DFT results

At the GW (G0W0@PBE) level, zinc-blende SiGe in F-43m (+0.8% biaxial strain in the (001) plane) shows a computed smallest direct gap of 2.404 eV.
At the GW (G0W0@PBE) level, Be3ZnO4 in Pm shows a computed smallest direct gap of 6.126 eV.
According to HSEsol, ordered Sc0.5Al0.5N in C2/m has a computed smallest direct gap of 3.443 eV.
At the DFT (PBEsol) level, Sr2TiZrO6 in P4/mmm shows a computed smallest direct gap of 2.072 eV.
At the DFT (r2SCAN) level, Hf2SnGeO8 in Immm ((100) biaxial strain, ε = -0.5%) shows a computed smallest direct gap of 2.717 eV.
At the hybrid DFT (HSE06) level, GaB2As3 in P3m1 shows a computed smallest direct gap of 0.527 eV.
At the mBJ level, GaAlBN3 in P3m1 (external pressure of 7.5 GPa) shows a computed smallest direct gap of 4.385 eV.
At the DFT-LDA level, YLuSi2O7 in C2/m ((100) biaxial strain, ε = -1.5%) shows a computed smallest direct gap of 4.721 eV.